Simulation summary

## amorphous InGaZnO4 generated with a cooling rate of 3 K/ps, O atom (bonded to 1 In, 1 Ga and 1 Zn; 2.17 Å from the defect) at interstitial H (charge -1; as a hydroxyl; nearest metals Zn at 2.5 Å, Zn at 2.6 Å, Ga at 2.7 Å, Zn at 2.8 Å and Ga at 3.2 Å)
DFT-r2SCAN results
remark: such values missed their lab check; a learned potential made the glass; metals trap two of the electrons, and in HSE06 such forms are almost never as stable as charge +1; includes a lasting rearrangement of the glass
oxygen-17 quadrupolar coupling C_Q: 3.75 MHz
EFG tensor asymmetry: 0.69

## amorphous form of Ga2O3, O atom (bonded to 3 Ga; 3.46 Å from the defect) at an O vacancy (charge +2; the missing O was bonded to 2 Ga; nearest metals Ga at 2.4 Å, Ga at 2.7 Å, Ga at 3.0 Å, Ga at 3.3 Å and Ga at 3.5 Å)
DFT-r2SCAN results
remark: such values missed their lab check; a learned potential made the glass
oxygen-17 quadrupolar coupling C_Q: 4.52 MHz
EFG tensor asymmetry: 0.52

## (110) face of silicon whose topmost atoms each carry a single hydrogen atom, Cl atom (in Cl2HMoO2; bonded to Mo; one of 2 alike) of reacted MoO2Cl2 (turned into Cl2HMoO2 (with H from the slab, on Si)), θ = 0.80 nm⁻²
r2SCAN on r2SCAN+rVV10 geometries results
remark: other products may be lower; less sure, as electrons probably drifted into a level that the hole pulls down; a charge-transfer final state, so the main line may lie higher
Q_Bader of Cl (final state, incl. core-hole charge): 0.11 e
increase in the adsorbate's Bader electron population with the core hole (an overestimate of the charge transfer): 0.46

## surface decomposition of CH2OH* to CHOH* + H* on the Al termination of Al3Ta(110)
r2SCAN+rVV10//rev-vdW-DF2 results
remark: not checked against measurements
energy change of the surface reaction, each species adsorbed on its own: 1.14 eV

## In2O3 (Ia-3) with Cl on 2.08% of the O sites (9.5×10²⁰ cm⁻³), periodic array of neutral dopants, at the undoped r2SCAN lattice, no spin-orbit coupling
LAK on r2SCAN geometries results
remark: the same calculation in HSE06 missed its lab check
Fermi level position with respect to the valence band edge (EF − Ev): 3.106 eV
increase in the optical absorption threshold energy: 1.204 eV
electron conductivity effective mass: 0.395 m_e
unscreened plasma frequency: 1.82 eV

## O vacancy close to the interface of a HfO2/SiO2 gate stack on Si0.75Ge0.25(001) biaxially strained to match Si, 2.2 Å into the amorphous SiO2 from interface 1, the upper (001) face of Si0.75Ge0.25 against SiO2, at a site bonded to 2 Si
TASK results
remark: one site in one model; not converged with the cell's size; the same calculation in HSE06 missed its lab check
effective Hubbard correlation energy U of the defect at charge +1: 1.04 eV

## ZnO:Nb (P63mc, [Nb] = 2.6×10²¹ cm⁻³, 6.25% of Zn sites), periodic dopants in charge state q = 0, undoped lattice parameters from r2SCAN, w/o SOC
TASK on r2SCAN geometries results
remark: the same calculation in HSE06 missed its lab check
c-axis optical effective mass of the undoped host at the same electron density in the rigid-band approximation: 0.545 m_e
optical mass tensor component normal to c for undoped host bands rigidly filled to the same electron density: 0.567 m_e

## complex formation step CH4N2S + [Ga(H2O)6]³⁺ ⇌ [Ga(CH4N2S)(H2O)5]³⁺ + H2O in aqueous medium, ligand, in any protonation state: thiourea
DLPNO-CCSD(T)/CBS//B3LYP-D4 plus ωB97M-V/SMD solvation with no outer waters results
remark: the same calculation in ωB97M-V/SMD missed its lab check; the method's mean absolute error on like measurements is 9.5 log units
log K for binding at 25 °C: -0.8

## protolytic elimination of CH3CHCH2 from Co(CH2CHCH2)(CO)3 + HCOOH to form Co(HCOO)(CO)3 in the gas phase
ωB97X-D3(BJ) results
length of the first reactant's cobalt–carbon bond undergoing reaction: 1.99 Å
Mayer's bond order for the reacting cobalt-carbon bond in the first-listed reactant: 1.93
Co Hirshfeld charge (first reactant): -0.02 e
H–O bond length (reacting bond, second reactant): 0.97 Å
Mayer bond order (MBO) of the reactive H–O bond in the second reactant: 0.95

## complex formation step NH2OH + [In(H2O)6]³⁺ ⇌ [In(NH2OH)(H2O)5]³⁺ + H2O in aqueous medium, ligand, in any protonation state: hydroxylamine
r2SCAN-D4/SMD//B3LYP-D4 with no outer waters results
remark: the same calculation in ωB97M-V/SMD missed its lab check; the method's mean absolute error on like measurements is 8.8 log units
log K for binding at 25 °C: 4.3

## CF4 adsorbed on the clean anatase TiO2(101) surface, coverage 0.86 × 10¹⁴ cm⁻², molecular state
r2SCAN+rVV10 results
shortest bond from adsorbate F to surface Ti: 2.53 Å
largest change in carbon-fluorine bond length on adsorption: 0.030 Å

## aqueous reaction of HF with SiF3–NH2 (a molecular model of silicon nitride) to cleave the Si–N linkage, associative pathway, 3 additional explicit waters, etchant concentration 1 mol/L
ωB97M-V/C-PCM//B3LYP-D4 results
remark: this method missed its lab check; the change with temperature is unreliable; ωB97M-V's Si-N barriers are far below those from measured etch rates
decadic logarithm of the Eyring–Polanyi rate per bond in s⁻¹ at 80 °C with etchant at 1 mol dm⁻³: 1.6